## Co3Ge (Pm-3m)
PBEsol results
volume: 11 Å³/atom